According to HSE, AlGeO6Ta in P4_2nm, no. 102 has a calculated VBM–CBM gap of 3.71 eV.
At the TASK level, Sr2Ca2Sb2Se in I4/mmm shows a calculated VBM–CBM gap of 1.94 eV.
According to optB88-vdW, MoSSe3Ta in P3m1, no. 156 has a calculated VBM–CBM gap of 0.00 eV.
According to r²SCAN+rVV10, hafnium titanium telluride (HfTi2Te6) in P-31m, no. 162 ((0001) plane strained biaxially by +2.4%) has a calculated VBM–CBM gap of 0.00 eV.